DFT results

HSE06 ΔSCF on r²SCAN geometries predicts that In-Ga-O in the amorphous phase (In:Ga at. ratio 1:5) (sample 1, generated by quenching, no defect introduced) (remark: such values missed their lab check; a learned potential made the glass) has a shift in mean XPS binding energy difference (O 1s − In 3d), referenced to crystalline In2O3 of 0.24 eV and a change in the average O 1s − Ga 2p binding energy difference relative to crystalline β-Ga2O3 of -0.11 eV.
LAK ΔSCF on r²SCAN geometries predicts that non-crystalline InGaZnO4 formed by cooling at 270 kelvin per picosecond (free of defects) (remark: such values missed their lab check; a learned potential made the glass) has a change in the mean binding-energy difference O 1s less In 3d (relative to crystalline In2O3, highest of 8 quenched samples) of 0.21 eV, a 1 × standard deviation of the change in the average binding-energy difference, O 1s minus In 3d, over 8 melt-quenched models of 0.08 eV, a change in the mean binding-energy difference O 1s less Zn 2p (relative to crystalline ZnO, mean over 8 quenched samples) of -0.35 eV, a change in the mean binding-energy difference O 1s less Zn 2p (relative to crystalline ZnO, lowest of 8 quenched samples) of -0.60 eV, a change in the mean binding-energy difference O 1s less Zn 2p (relative to crystalline ZnO, highest of 8 quenched samples) of -0.28 eV and a 1 × standard deviation of the change in the average binding-energy difference, O 1s minus Zn 2p, over 8 melt-quenched models of 0.11 eV.
HSE06 ΔSCF on r²SCAN geometries predicts that amorphous indium gallium zinc oxide with an atomic ratio of In:Ga:Zn = 2:2:1 (sample 2, generated by quenching, no defect introduced) (remark: such values missed their lab check; a learned potential made the glass) has a shift in mean XPS binding energy difference (O 1s − In 3d), referenced to crystalline In2O3 of 0.09 eV, a change in the average O 1s − Ga 2p binding energy difference relative to crystalline β-Ga2O3 of -0.29 eV and a shift in mean XPS binding energy difference (O 1s − Zn 2p), referenced to crystalline ZnO of -0.17 eV.
r²SCAN ΔSCF gives In-Ga-O in the amorphous phase (In:Ga at. ratio 3:1) (free of defects) (remark: such values missed their lab check; a learned potential made the glass) a change in the mean binding-energy difference O 1s less In 3d (relative to crystalline In2O3, highest of 4 quenched samples) of 0.00 eV and a 1 × standard deviation of the change in the average binding-energy difference, O 1s minus In 3d, over 4 melt-quenched models of 0.04 eV.
r²SCAN ΔSCF gives amorphous In-Zn oxide (In:Zn = 1:5) (defect-free, quenched sample 1) (remark: such values missed their lab check; a learned potential made the glass) a shift in mean XPS binding energy difference (O 1s − In 3d), referenced to crystalline In2O3 of -0.05 eV and a shift in mean XPS binding energy difference (O 1s − Zn 2p), referenced to crystalline ZnO of -0.37 eV.
r²SCAN ΔSCF gives amorphous indium gallium zinc oxide with an atomic ratio of In:Ga:Zn = 1:2:1 (sample 2, generated by quenching, no defect introduced) (remark: such values missed their lab check; a learned potential made the glass) a shift in mean XPS binding energy difference (O 1s − In 3d), referenced to crystalline In2O3 of 0.08 eV, a change in the average O 1s − Ga 2p binding energy difference relative to crystalline β-Ga2O3 of -0.27 eV and a shift in mean XPS binding energy difference (O 1s − Zn 2p), referenced to crystalline ZnO of -0.36 eV.
r²SCAN ΔSCF predicts that amorphous indium gallium zinc oxide with an atomic ratio of In:Ga:Zn = 3:1:1 (free of defects) (remark: such values missed their lab check; a learned potential made the glass) has a change in the mean binding-energy difference O 1s less In 3d (relative to crystalline In2O3, highest of 4 quenched samples) of 0.03 eV, a 1 × standard deviation of the change in the average binding-energy difference, O 1s minus In 3d, over 4 melt-quenched models of 0.06 eV, a change in the mean binding-energy difference O 1s less Zn 2p (relative to crystalline ZnO, mean over 4 quenched samples) of -0.44 eV, a change in the mean binding-energy difference O 1s less Zn 2p (relative to crystalline ZnO, lowest of 4 quenched samples) of -0.51 eV, a change in the mean binding-energy difference O 1s less Zn 2p (relative to crystalline ZnO, highest of 4 quenched samples) of -0.37 eV and a 1 × standard deviation of the change in the average binding-energy difference, O 1s minus Zn 2p, over 4 melt-quenched models of 0.06 eV.
HSE06 ΔSCF on r²SCAN geometries predicts that In-Ga-O in the amorphous phase (In:Ga at. ratio 1:1) (sample 4, generated by quenching, no defect introduced) (remark: such values missed their lab check; a learned potential made the glass) has a shift in mean XPS binding energy difference (O 1s − In 3d), referenced to crystalline In2O3 of 0.07 eV and a change in the average O 1s − Ga 2p binding energy difference relative to crystalline β-Ga2O3 of -0.27 eV.
LAK ΔSCF on r²SCAN geometries predicts that In-Ga-O in the amorphous phase (In:Ga at. ratio 1:2) (sample 2, generated by quenching, no defect introduced) (remark: such values missed their lab check; a learned potential made the glass) has a shift in mean XPS binding energy difference (O 1s − In 3d), referenced to crystalline In2O3 of 0.21 eV and a change in the average O 1s − Ga 2p binding energy difference relative to crystalline β-Ga2O3 of -0.26 eV.
LAK ΔSCF on r²SCAN geometries gives amorphous indium gallium zinc oxide with an atomic ratio of In:Ga:Zn = 4:2:3 (sample 5, generated by quenching, no defect introduced) (remark: such values missed their lab check; a learned potential made the glass) a shift in mean XPS binding energy difference (O 1s − In 3d), referenced to crystalline In2O3 of 0.10 eV, a change in the average O 1s − Ga 2p binding energy difference relative to crystalline β-Ga2O3 of -0.29 eV and a shift in mean XPS binding energy difference (O 1s − Zn 2p), referenced to crystalline ZnO of -0.39 eV.
LAK ΔSCF on r²SCAN geometries predicts that amorphous indium gallium zinc oxide with an atomic ratio of In:Ga:Zn = 1:1:4 (sample 4, generated by quenching, no defect introduced) (remark: such values missed their lab check; a learned potential made the glass) has a shift in mean XPS binding energy difference (O 1s − In 3d), referenced to crystalline In2O3 of 0.03 eV, a change in the average O 1s − Ga 2p binding energy difference relative to crystalline β-Ga2O3 of -0.29 eV and a shift in mean XPS binding energy difference (O 1s − Zn 2p), referenced to crystalline ZnO of -0.37 eV.
LAK ΔSCF on r²SCAN geometries gives amorphous indium gallium zinc oxide with an atomic ratio of In:Ga:Zn = 5:1:3 (sample 3, generated by quenching, no defect introduced) (remark: such values missed their lab check; a learned potential made the glass) a shift in mean XPS binding energy difference (O 1s − In 3d), referenced to crystalline In2O3 of -0.01 eV, a change in the average O 1s − Ga 2p binding energy difference relative to crystalline β-Ga2O3 of -0.25 eV and a shift in mean XPS binding energy difference (O 1s − Zn 2p), referenced to crystalline ZnO of -0.37 eV.
r²SCAN ΔSCF predicts that amorphous indium gallium zinc oxide with an atomic ratio of In:Ga:Zn = 1:3:6 (free of defects) (remark: such values missed their lab check; a learned potential made the glass) has a change in the mean binding-energy difference O 1s less In 3d (relative to crystalline In2O3, highest of 4 quenched samples) of 0.39 eV, a 1 × standard deviation of the change in the average binding-energy difference, O 1s minus In 3d, over 4 melt-quenched models of 0.13 eV, a change in the mean binding-energy difference O 1s less Zn 2p (relative to crystalline ZnO, mean over 4 quenched samples) of -0.24 eV, a change in the mean binding-energy difference O 1s less Zn 2p (relative to crystalline ZnO, lowest of 4 quenched samples) of -0.25 eV, a change in the mean binding-energy difference O 1s less Zn 2p (relative to crystalline ZnO, highest of 4 quenched samples) of -0.22 eV and a 1 × standard deviation of the change in the average binding-energy difference, O 1s minus Zn 2p, over 4 melt-quenched models of 0.01 eV.
r²SCAN ΔSCF predicts that In2O3 in the amorphous state (sample 2, generated by quenching, no defect introduced) (remark: such values missed their lab check; a learned potential made the glass) has a shift in mean XPS binding energy difference (O 1s − In 3d), referenced to crystalline In2O3 of -0.13 eV.
r²SCAN ΔSCF gives amorphous indium gallium zinc oxide with an atomic ratio of In:Ga:Zn = 2:1:1 (sample 2, generated by quenching, no defect introduced) (remark: such values missed their lab check; a learned potential made the glass) a shift in mean XPS binding energy difference (O 1s − In 3d), referenced to crystalline In2O3 of 0.03 eV, a change in the average O 1s − Ga 2p binding energy difference relative to crystalline β-Ga2O3 of -0.30 eV and a shift in mean XPS binding energy difference (O 1s − Zn 2p), referenced to crystalline ZnO of -0.44 eV.
HSE06 ΔSCF on r²SCAN geometries gives amorphous indium gallium zinc oxide with an atomic ratio of In:Ga:Zn = 1:4:1 (sample 1, generated by quenching, no defect introduced) (remark: such values missed their lab check; a learned potential made the glass) a shift in mean XPS binding energy difference (O 1s − In 3d), referenced to crystalline In2O3 of 0.22 eV, a change in the average O 1s − Ga 2p binding energy difference relative to crystalline β-Ga2O3 of -0.12 eV and a shift in mean XPS binding energy difference (O 1s − Zn 2p), referenced to crystalline ZnO of -0.31 eV.